Computed values

1. C2 Hf1 N4 (space group #14): r2SCAN+rVV10 total IR intensity per unit volume between 1800 and 2500 cm⁻¹ 102.98 km/mol per Å³